{"formula": "the gas-phase reaction Ni(CH2CHCH2)Cp → Ni + cyclo[CH(CH2CHCH2)CHCHCHCH]", "xc": "transition-state theory on ωB97M(2)//PBE0-D3(BJ) with Lindemann falloff", "remark": "the same calculation in ωB97M-V missed its lab check on main-group rates; the saddle lies below the separated products; far from the other functionals; a ground state's spin is unsure; the products need a change of spin", "log k upper limit (base 10, k in s⁻¹) at 300 °C and 100 Pa N2": -28.2}
{"formula": "gas-phase reaction CH3CH(CH3)OH → CH3C(CH3)OH + H", "xc": "a collision-limit estimate on CCSD(T)//PBE0-D3(BJ) with Lindemann falloff", "remark": "not checked against measurements", "log k upper limit (base 10, k in s⁻¹) at 300 °C and 100 Pa N2": -18.7}
{"formula": "gas-phase reaction SiH3CH2CHCH2 → CH2CHCH2 + SiH3", "xc": "a collision-limit estimate on r²SCAN-D4//PBE0-D3(BJ) with Lindemann falloff", "remark": "not checked against measurements", "log k upper limit (base 10, k in s⁻¹) at 300 °C and 100 Pa N2": -6.1}
{"formula": "gas-phase reaction AlHI2 → AlI2 + H", "xc": "a collision-limit estimate on r²SCAN-D4//PBE0-D3(BJ) with Lindemann falloff", "remark": "not checked against measurements", "log k upper limit (base 10, k in s⁻¹) at 300 °C and 100 Pa N2": -16.0}
{"formula": "gas-phase reaction Mo(N(CH3)2)4 → Mo(N(CH3)2)3(CH3N) + CH3", "xc": "a collision-limit estimate on PBE0-D3(BJ) with Lindemann falloff", "remark": "not checked against measurements", "log k upper limit (base 10, k in s⁻¹) at 300 °C and 100 Pa N2": 4.1}
{"formula": "gas-phase reaction Sc(acac)3 → Sc(CH3C(O)CHC(CH2)O)(acac) + Hacac", "case": "Hacac: acetylacetone (enol), acac: acetylacetonate", "xc": "transition-state theory on r²SCAN-D4//ωB97M-V with Lindemann falloff", "remark": "the same calculation in ωB97M-V missed its lab check on main-group rates; the saddle lies below the separated products", "log k upper limit (base 10, k in s⁻¹) at 300 °C and 100 Pa N2": -5.9}
{"formula": "the gas-phase reaction RuOF4 → RuF4 + O", "xc": "a collision-limit estimate on r²SCAN-D4//PBE0-D3(BJ) with Lindemann falloff", "remark": "not checked against measurements; the products need a change of spin", "log k upper limit (base 10, k in s⁻¹) at 300 °C and 100 Pa N2": -15.8}
{"formula": "the gas-phase reaction N2H4 → 2 NH2", "xc": "a collision-limit estimate on ωB97M(2)//PBE0-D3(BJ) with Lindemann falloff", "remark": "not checked against measurements", "log k upper limit (base 10, k in s⁻¹) at 300 °C and 100 Pa N2": -11.7}
{"formula": "gas-phase reaction HfCpCl3 → HfCl3 + Cp", "xc": "a collision-limit estimate on ωB97M-V//PBE0-D3(BJ) with Lindemann falloff", "remark": "not checked against measurements", "log k upper limit (base 10, k in s⁻¹) at 300 °C and 100 Pa N2": -18.9}
{"formula": "gas-phase reaction POF3 → PF3 + O", "xc": "a collision-limit estimate on PBE0-D3(BJ) with Lindemann falloff", "remark": "not checked against measurements; the products need a change of spin", "log k upper limit (base 10, k in s⁻¹) at 300 °C and 100 Pa N2": -32.2}
{"formula": "gas-phase reaction Zr(CH3)2Cp2 → Zr(CH3)Cp2 + CH3", "xc": "a collision-limit estimate on ωB97M(2)//PBE0-D3(BJ) with Lindemann falloff", "remark": "not checked against measurements", "log k upper limit (base 10, k in s⁻¹) at 300 °C and 100 Pa N2": -5.3}
{"formula": "gas-phase reaction Al(Me-amd)(CH3)2 → Al(CH3NC(CH3)NCH2)(CH3)2 + H", "case": "Me-amd: N,N'-dimethylacetamidinate", "xc": "a collision-limit estimate on ωB97M-V//PBE0-D3(BJ) with Lindemann falloff", "remark": "not checked against measurements", "log k upper limit (base 10, k in s⁻¹) at 300 °C and 100 Pa N2": -16.7}